{"compound": "N1 V2", "space_group": "P-31m", "system": "B bound to the N vacancy, energetically most favorable N site, B adjacent to 6 V", "method": "r²SCAN", "vibrational energy ħω of B in the fixed host (lowest of three modes) [meV]": 85, "vibrational energy ħω of B in the fixed host (middle of three modes) [meV]": 89, "vibrational energy ħω of B in the fixed host (highest of three modes) [meV]": 89}
{"compound": "Ni2 Si1", "space_group": "Pnma", "system": "B bound to the Ni vacancy, most stable of the nonequivalent Ni vacancy sites, B neighboring 8 Ni, one Si displaced from its regular site to a lattice site of Ni", "method": "r²SCAN", "vibrational energy ħω of B in the fixed host (lowest of three modes) [meV]": 39, "vibrational energy ħω of B in the fixed host (middle of three modes) [meV]": 46, "vibrational energy ħω of B in the fixed host (highest of three modes) [meV]": 66}